At the r²SCAN level, TiCa4N4 (P-1) shows a mass density of 3.11 g/cm³, a ΔE vs. competing phases of -51 meV/atom and a cohesive energy of 4.93 eV/atom.

At the r²SCAN+rVV10 level, the (001) surface of RbHfON (P4/nmm) shows a surface energy per unit area of 0.33 J/m^2.

At the r²SCAN+U level, a (103) slab of Al8Mn3ZnO16 (P-4m2) (remark: may be polar) shows a surface energy per unit area of 1.82 J/m^2.

At the r²SCAN level, Mn2P (Pnma) (remark: the magnetic order is undecided) shows a largest local moment of 3.14 Bohr magnetons, a Js of 1.65 T, a magnitude of the spin polarisation P at the Fermi energy of 45 % and an energy of the lowest non-ferromagnetic order relative to the ferromagnetic state of 4 meV per magnetic atom. Experimentally, Mn2P (hexagonal, P-62m) has an ordered moment of 0.02 μB (for Mn, 4.2 K, Mn I site).

At the r²SCAN level, a (101) slab of NbLa2LiO6 (P2_1/c) shows a surface energy per unit area of 0.94 J/m^2.

According to r²SCAN, Cu3Au-type Ir3Ta has a mass density of 21.26 g/cm³, a ΔE vs. competing phases of -160 meV/atom, a cohesive energy of 8.05 eV/atom and an electronic density of states at the Fermi level N(EF) of 0.28 per eV per atom. When it is measured, the density is 20.6 g/cm³ (approximate).

At the r²SCAN+rVV10 level, Ba8Pt3P (R-3m) shows a rigidity modulus of 6 GPa and an elastic modulus of 16 GPa.

At the HSE06+TS (on r²SCAN+U+rVV10's structures) level, Co6Ta2O15Te2 (R32) (scheme: MBD-FI, parts: layers) shows an interlayer binding energy at the HSE06+TS level of 22.3 meV Å⁻².